{"compound": "WS2", "space_group": "P63/mmc, No. 194", "system": "2H polytype, in tension along [2-1-10], other stresses relaxed", "method": "r2SCAN+rVV10", "remark": "the structure may change to another form before the highest stress", "transverse strain ε⊥ orthogonal to [0001] and the load under an applied tensile strain of 20% [%]": -7.3, "transverse strain ε⊥ orthogonal to [0001] and the load under an applied tensile strain of 22.5% [%]": -8.8, "transverse strain ε⊥ orthogonal to [0001] and the load under an applied tensile strain of 25% [%]": -10.8}
{"compound": "Cu", "space_group": "Fm-3m, No. 225", "system": "ordered alloy with Si substituting for 1 of 16 Cu atoms, neutral Cu15Si cell of symmetry Im-3m, in tension along [110], other stresses relaxed", "method": "DFT (r2SCAN)", "transverse strain ε⊥ orthogonal to [001] and the load under an applied tensile strain of 1% [%]": 0.1, "transverse strain ε⊥ orthogonal to [001] and the load under an applied tensile strain of 2.5% [%]": 0.4, "transverse strain ε⊥ orthogonal to [001] and the load under an applied tensile strain of 5% [%]": 1.0, "transverse strain ε⊥ orthogonal to [001] and the load under an applied tensile strain of 6.2% [%]": 1.3, "transverse strain ε⊥ orthogonal to [001] and the load under an applied tensile strain of 6.9% [%]": 1.5, "transverse strain ε⊥ orthogonal to [001] and the load under an applied tensile strain of 7.5% [%]": 1.8}
{"compound": "AlAs", "space_group": "F-43m, No. 216", "system": "in compression along [110], other stresses relaxed", "method": "DFT (r2SCAN)", "lateral strain normal to both the load axis and [001] at 0.8% axial compression [%]": 0.0, "lateral strain normal to both the load axis and [001] at 2% axial compression [%]": 0.0, "lateral strain normal to both the load axis and [001] at 4% axial compression [%]": 0.1, "lateral strain normal to both the load axis and [001] at 6% axial compression [%]": 0.1, "lateral strain normal to both the load axis and [001] at 8% axial compression [%]": 0.2, "lateral strain normal to both the load axis and [001] at 10% axial compression [%]": 0.3}
{"compound": "Ru", "space_group": "P63/mmc", "system": "ordered alloy with Ni on 1 of 16 Ru sites, neutral Ru15Ni cell of symmetry P-6m2, in tension along [0001], other stresses relaxed", "method": "DFT (r2SCAN)", "remark": "run without spin, though a magnetic state lies lower at the highest stress", "transverse strain along [2-1-10] at 10.8% tensile strain [%]": -2.0, "transverse strain along [2-1-10] at 12.5% tensile strain [%]": -2.4, "transverse strain along [2-1-10] at 15% tensile strain [%]": -2.8}
{"compound": "ZrB2", "space_group": "P6/mmm", "system": "AlB2-type structure, in tension along [0001], other stresses relaxed", "method": "DFT (r2SCAN)", "transverse strain ε⊥ orthogonal to [2-1-10] and the load under an applied tensile strain of 30% [%]": -3.3, "transverse strain ε⊥ orthogonal to [2-1-10] and the load under an applied tensile strain of 32.5% [%]": -3.5, "transverse strain ε⊥ orthogonal to [2-1-10] and the load under an applied tensile strain of 35% [%]": -3.6, "transverse strain ε⊥ orthogonal to [2-1-10] and the load under an applied tensile strain of 37.5% [%]": -3.8}
{"compound": "SiC", "space_group": "F-43m, No. 216", "system": "in compression along [100], other stresses relaxed", "method": "DFT (r2SCAN)", "lateral strain normal to both the load axis and [010] at 24% axial compression [%]": 8.4, "lateral strain normal to both the load axis and [010] at 26% axial compression [%]": 9.4, "lateral strain normal to both the load axis and [010] at 28% axial compression [%]": 10.3, "lateral strain normal to both the load axis and [010] at 30% axial compression [%]": 11.2}
{"compound": "Sb2Te3", "space_group": "R-3m, No. 166", "system": "tetradymite structure, in tension along [2-1-10], other stresses relaxed", "method": "r2SCAN+rVV10", "remark": "past the first instability in r2SCAN+rVV10", "transverse strain ε⊥ orthogonal to [01-10] and the load under an applied tensile strain of 20% [%]": -9.9, "transverse strain ε⊥ orthogonal to [01-10] and the load under an applied tensile strain of 22.5% [%]": -11.1, "transverse strain ε⊥ orthogonal to [01-10] and the load under an applied tensile strain of 24.2% [%]": -12.2, "transverse strain ε⊥ orthogonal to [01-10] and the load under an applied tensile strain of 25% [%]": -12.8, "transverse strain ε⊥ orthogonal to [01-10] and the load under an applied tensile strain of 25.6% [%]": -13.2, "transverse strain ε⊥ orthogonal to [01-10] and the load under an applied tensile strain of 26.2% [%]": -13.8}
{"compound": "GaSb", "space_group": "F-43m, No. 216", "system": "in tension along [221], other stresses relaxed", "method": "DFT (r2SCAN)", "transverse strain ε⊥ orthogonal to [1-10] and the load under an applied tensile strain of 15% [%]": -5.0, "transverse strain ε⊥ orthogonal to [1-10] and the load under an applied tensile strain of 17.5% [%]": -5.9, "transverse strain ε⊥ orthogonal to [1-10] and the load under an applied tensile strain of 20% [%]": -6.9, "transverse strain ε⊥ orthogonal to [1-10] and the load under an applied tensile strain of 21.2% [%]": -7.6, "transverse strain ε⊥ orthogonal to [1-10] and the load under an applied tensile strain of 22.5% [%]": -7.0}
{"compound": "TiN", "space_group": "Fm-3m, No. 225", "system": "ordered alloy with Fe substituting for 1 of 8 Ti atoms, neutral Ti7FeN8 cell of symmetry Fm-3m, in tension along [100], other stresses relaxed", "method": "DFT (r2SCAN)", "transverse strain along [010] at 15% tensile strain [%]": -2.2, "transverse strain along [010] at 17.5% tensile strain [%]": -2.5, "transverse strain along [010] at 20% tensile strain [%]": -2.9}
{"compound": "Ge", "space_group": "Fd-3m, No. 227", "system": "ordered alloy with Si substituting for 1 of 32 Ge atoms, neutral Ge31Si cell of symmetry I-43m, in tension along [111], other stresses relaxed", "method": "DFT (r2SCAN)", "transverse strain ε⊥ orthogonal to [1-10] and the load under an applied tensile strain of 15% [%]": -1.2, "transverse strain ε⊥ orthogonal to [1-10] and the load under an applied tensile strain of 17.5% [%]": -1.3, "transverse strain ε⊥ orthogonal to [1-10] and the load under an applied tensile strain of 20% [%]": -1.3}
{"compound": "ZrO2", "space_group": "P42/nmc, No. 137", "system": "tetragonal structure, in tension along [110], other stresses relaxed", "method": "DFT (r2SCAN)", "transverse strain along [001] at 1% tensile strain [%]": -0.2, "transverse strain along [001] at 2.5% tensile strain [%]": -0.3}
{"compound": "CrSi2", "space_group": "P6222, No. 180", "system": "C40 structure, in tension along [2-1-10], other stresses relaxed", "method": "DFT (r2SCAN)", "transverse strain along [0001] at 1% tensile strain [%]": -0.2, "transverse strain along [0001] at 2.5% tensile strain [%]": -0.6, "transverse strain along [0001] at 5% tensile strain [%]": -1.1, "transverse strain along [0001] at 7.5% tensile strain [%]": -1.6, "transverse strain along [0001] at 10% tensile strain [%]": -2.2, "transverse strain along [0001] at 12.5% tensile strain [%]": -2.7}